DFT results

According to rVV10, ZnWO4 (space group I41/a) has an E$_{f}$ of -2.01 eV atom⁻¹. As measured, ZnWO4 (P2/c) has a formation enthalpy of -293 kcal/mol (298 K).
At the OFR2 level, Ti2O (space group Cmcm) (remark: doubtful: it includes the strain energy of another functional's geometry) shows an E$_{f}$ of -1.87 eV atom⁻¹.
According to AM05, Zr2NiIn (space group P4/mmm) has an E$_{f}$ of -0.33 eV atom⁻¹.
According to r²SCAN, Ni$_{4}$TeS$_{3}$ (space group Pm) (remark: doubtful: it includes the strain energy of another functional's geometry) has an E$_{f}$ of -0.36 eV atom⁻¹.
At the AM05 level, Cd$_{5}$MgS$_{4}$Se$_{2}$ (space group Cm) shows an E$_{f}$ of -0.71 eV atom⁻¹.
At the r²SCAN level, CaBaBO$_{3}$F (space group P$\bar{6}$) shows an E$_{f}$ of -3.30 eV atom⁻¹.
At the SevenNet-0 (machine-learned potential) level, In$_{2}$ZnCu$_{2}$Se$_{4}$S (space group Cm) shows an E$_{f}$ of -0.50 eV atom⁻¹.
According to r²SCAN, triclinic RbPCl3F (space group P1) has an E$_{f}$ of -1.62 eV atom⁻¹.
According to r²SCAN, CdPtV$_{6}$ (space group Pm$\bar{3}$) has an E$_{f}$ of -0.10 eV atom⁻¹.
At the r²SCAN level, Zn$_{2}$Cd$_{2}$Se$_{3}$Te (space group Cm) shows an E$_{f}$ of -0.73 eV atom⁻¹.
According to PET-OMat-S (machine-learned potential), CuTi$_{3}$N (space group P6$_{3}$/mmc) has an E$_{f}$ of -0.71 eV atom⁻¹.
According to LDA, In$_{2}$SnGeN$_{4}$ (space group I$\bar{4}$2m) (remark: doubtful: it includes the strain energy of another functional's geometry) has an E$_{f}$ of -0.03 eV atom⁻¹.